When Sr3Ca2Ge3 in I4cm is calculated with r²SCAN, the mass per unit volume is 3.80 g/cm³, the energy above the lowest-energy combination of other phases is 61 meV/atom, the cohesive energy is 3.31 eV per atom and the DOS(EF) is 0.27 per eV per atom.